Simulation summary

Compound & Case & Method & Remark & Result \\
\hline
non-crystalline In-Ga oxide of metal composition In:Ga = 2:1 & O atom (neighbours Ga at 1.92 Å (which has 4 O), Ga at 2.02 Å (4 O), In at 2.32 Å (6 O), In at 2.41 Å (7 O); 2.63 Å from the defect) at an O vacancy holding one H (charge +1; as H on metal; the missing O was bonded to 1 In and 2 Ga; nearest metals Ga at 2.1 Å, Ga at 2.5 Å, In at 3.1 Å, Ga at 3.2 Å and Ga at 3.6 Å) & LAK on r2SCAN geometries & such values missed their lab check; a learned potential made the glass; the sign means little, as η is near 1 & ¹⁷O quadrupole coupling constant (C_Q) 2.69 MHz; quadrupolar asymmetry 0.81 \\
non-crystalline In-Zn oxide of metal composition In:Zn = 1:2 & O atom (bonded to 1 In and 3 Zn; 2.75 Å from the defect) at an O vacancy holding one H (charge +1; as H on metal; the missing O was bonded to 2 In and 2 Zn; nearest metals Zn at 1.9 Å, In at 2.1 Å, In at 2.3 Å, Zn at 2.9 Å and Zn at 3.5 Å) & LAK on r2SCAN geometries & such values missed their lab check; a learned potential made the glass; the sign means little, as η is near 1 & ¹⁷O quadrupole coupling constant (C_Q) 2.26 MHz \\
amorphous mixed oxide of indium, gallium and zinc in the atomic proportions 2:1:1 & O atom (bonded to 1 In and 3 Zn; 3.91 Å from the defect) at interstitial H (charge +1; as a hydroxyl; nearest metals Zn at 2.5 Å, Ga at 2.5 Å, In at 2.6 Å, Ga at 2.7 Å and In at 2.8 Å) & LAK on r2SCAN geometries & such values missed their lab check; a learned potential made the glass; the sign means little, as η is near 1 & ¹⁷O quadrupole coupling constant (C_Q) 2.52 MHz \\
amorphous InGaZnO4 of low density (5.53 g/cm³) & O atom (bonded to 2 In, 1 Ga and 1 Zn at 1.86 to 2.23 Å), defect-free, quenched sample 4 & r2SCAN with semicore states & such values missed their lab check; a learned potential made the glass & ¹⁷O quadrupole coupling constant (C_Q) -2.41 MHz \\
amorphous In-Ga-Zn oxide (In:Ga:Zn = 5:1:3) & O atom (neighbours Ga at 1.89 Å (which has 5 O), In at 2.11 Å (4 O), In at 2.42 Å (6 O), In at 2.61 Å (6 O); 2.82 Å from the defect) at an O vacancy holding one H (charge -1; as H on metal; the missing O was bonded to 2 In, 1 Ga and 1 Zn; nearest metals In at 1.8 Å, In at 1.9 Å, In at 2.7 Å, In at 3.3 Å and Ga at 3.6 Å) & HSE06 on r2SCAN geometries & such values missed their lab check; a learned potential made the glass; it may ionize in a larger cell; metals trap two of the electrons, and in HSE06 such forms are almost never as stable as charge +1 & ¹⁷O quadrupole coupling constant (C_Q) -2.64 MHz; quadrupolar asymmetry 0.67 \\
non-crystalline In-Zn oxide of metal composition In:Zn = 1:1 & O atom (bonded to 1 In and 2 Zn at 1.91 to 2.09 Å), quenched structure 2, no defects & LAK on r2SCAN geometries & such values missed their lab check; a learned potential made the glass & ¹⁷O quadrupole coupling constant (C_Q) 2.77 MHz \\
amorphous mixed oxide of indium, gallium and zinc in the atomic proportions 1:4:1 & O atom (bonded to 1 In and 3 Ga; 3.70 Å from the defect) at interstitial H (charge +1; as a hydroxyl; nearest metals In at 2.5 Å, In at 2.7 Å, Ga at 3.0 Å, In at 3.2 Å and In at 3.3 Å) & r²SCAN & such values missed their lab check; a learned potential made the glass & ¹⁷O quadrupole coupling constant (C_Q) 4.01 MHz; quadrupolar asymmetry 0.44 \\
amorphous mixed oxide of indium, gallium and zinc in the atomic proportions 1:3:2 & O atom (bonded to 2 Ga and 1 Zn at 1.84 to 1.93 Å), quenched structure 7, no defects & r2SCAN with semicore states & such values missed their lab check; a learned potential made the glass & ¹⁷O quadrupole coupling constant (C_Q) 5.46 MHz \\
amorphous Ga$_{2}$O$_{3}$ & O atom (bonded to 3 Ga; 2.54 Å from the defect) at interstitial H (charge +1; as a hydroxyl; nearest metals Ga at 2.4 Å, Ga at 2.5 Å, Ga at 2.6 Å, Ga at 2.6 Å and Ga at 2.7 Å) & HSE06 on r2SCAN geometries & such values missed their lab check; a learned potential made the glass & ¹⁷O quadrupole coupling constant (C_Q) 4.66 MHz \\
non-crystalline In-Zn oxide of metal composition In:Zn = 1:5 & O atom (bonded to 1 In and 3 Zn; 2.39 Å from the defect) at an O vacancy (charge +2; the missing O was bonded to 4 Zn; nearest metals Zn at 1.9 Å, Zn at 2.3 Å, Zn at 2.3 Å, Zn at 2.6 Å and Zn at 3.1 Å) & HSE06 on r2SCAN geometries & such values missed their lab check; a learned potential made the glass & ¹⁷O quadrupole coupling constant (C_Q) 1.51 MHz \\
amorphous mixed oxide of indium, gallium and zinc in the atomic proportions 1:3:6 & O atom (bonded to 3 Zn; 3.12 Å from the defect) at an O vacancy holding one H (charge +1; as H on metal; the missing O was bonded to 2 Ga and 2 Zn; nearest metals Ga at 1.9 Å, Zn at 2.1 Å, Zn at 2.5 Å, Ga at 3.0 Å and Zn at 3.1 Å) & r²SCAN & such values missed their lab check; a learned potential made the glass & ¹⁷O quadrupole coupling constant (C_Q) 4.70 MHz; quadrupolar asymmetry 0.15 \\
non-crystalline In-Ga oxide of metal composition In:Ga = 1:2 & O atom (bonded to 1 In and 2 Ga at 1.82 to 2.04 Å), quenched structure 2, no defects & LAK on r2SCAN geometries & such values missed their lab check; a learned potential made the glass & ¹⁷O quadrupole coupling constant (C_Q) 5.06 MHz \\